First-principles data

CaZnGe (P63/mmc), (11-20) surface, 6.4 Å film / GGA-PBEsol (remark: doubtful) / density of states within about 0.2 eV of the Fermi level 0.600 states/eV per atom